Simulation summary

K2AgIrCl6 (P-3m1) by r²SCAN+rVV10 with independent particles and HSE06's gap, at 589 nm -> birefringence Δn at 589 nm for a photon energy below the direct gap 0.045, refractive index at 589 nm (for photon energies below the direct gap) 1.84
ordered Ga1.75Al0.25O3 (P-1) by r²SCAN with independent particles and HSE06's gap, at 589 nm -> birefringence Δn at 589 nm for a photon energy below the direct gap 0.020, refractive index at 589 nm (for photon energies below the direct gap) 1.87
barium monoferrite (Cmc21) by r²SCAN+U with independent particles and r²SCAN+U's gap, at 589 nm -> birefringence Δn at 589 nm for a photon energy below the direct gap 0.018, refractive index at 589 nm (for photon energies below the direct gap) 2.16
ZnGeO3 (Pnma) by r²SCAN with independent particles and HSE06's gap, at 589 nm -> birefringence Δn at 589 nm for a photon energy below the direct gap 0.009, refractive index at 589 nm (for photon energies below the direct gap) 2.01
Sc2W3O12 (Pbcn) by r²SCAN with independent particles and HSE06's gap, at 589 nm -> birefringence Δn at 589 nm for a photon energy below the direct gap 0.010, refractive index at 589 nm (for photon energies below the direct gap) 1.81
RbPbIO6 (P312) by r²SCAN with independent particles and HSE06's gap, at 589 nm -> birefringence Δn at 589 nm for a photon energy below the direct gap 0.117, refractive index at 589 nm (for photon energies below the direct gap) 1.83
Ca(N3)2 (Fddd) by r²SCAN with independent particles and HSE06's gap, at 589 nm -> birefringence Δn at 589 nm for a photon energy below the direct gap 0.738, refractive index at 589 nm (for photon energies below the direct gap) 1.98
double perovskite Ba2NiMoO6 by r²SCAN+U with independent particles and r²SCAN+U's gap, at 589 nm -> birefringence Δn at 589 nm for a photon energy below the direct gap 0.001, refractive index at 589 nm (for photon energies below the direct gap) 2.59
Cu2VO3(AsO4) (Cc) by r²SCAN+U with independent particles and r²SCAN+U's gap, at 589 nm -> birefringence Δn at 589 nm for a photon energy below the direct gap 0.337, refractive index at 589 nm (for photon energies below the direct gap) 2.28
cadmium metagermanate (C2/c) by r²SCAN with independent particles and HSE06's gap, at 589 nm -> birefringence Δn at 589 nm for a photon energy below the direct gap 0.040, refractive index at 589 nm (for photon energies below the direct gap) 1.89
orthorhombic copper niobate by r²SCAN+U with independent particles and r²SCAN+U's gap, at 589 nm -> birefringence Δn at 589 nm for a photon energy below the direct gap 0.105, refractive index at 589 nm (for photon energies below the direct gap) 2.57
LiSi2N3 (Cmc21) by r²SCAN with independent particles and G0W0's gap, at 589 nm -> birefringence Δn at 589 nm for a photon energy below the direct gap 0.025, refractive index at 589 nm (for photon energies below the direct gap) 1.93
RbInTe2 (I4/mcm) by r²SCAN with independent particles and HSE06's gap, at 589 nm -> birefringence Δn at 589 nm for a photon energy below the direct gap 0.358, refractive index at 589 nm (for photon energies below the direct gap) 2.89
La2Zr2O5S2 (I4/mmm) by r²SCAN with independent particles and HSE06's gap, at 589 nm -> birefringence Δn at 589 nm for a photon energy below the direct gap 0.015, refractive index at 589 nm (for photon energies below the direct gap) 2.27
BABF (P-62c) by r²SCAN with independent particles and HSE06's gap, at 589 nm -> birefringence Δn at 589 nm for a photon energy below the direct gap 0.032, refractive index at 589 nm (for photon energies below the direct gap) 1.63
Ba4Zr3TiO12 (P4/mmm) by r²SCAN with independent particles and HSE06's gap, at 589 nm -> birefringence Δn at 589 nm for a photon energy below the direct gap 0.005, refractive index at 589 nm (for photon energies below the direct gap) 2.14